Simulation summary

Crystal, Space group, Method, Computed minimum direct band gap [eV]
Sr6CN2S, P4/mmm, HSE06, 0.511
SnZnO2, P4/nmm, rev-vdW-DF2, 1.529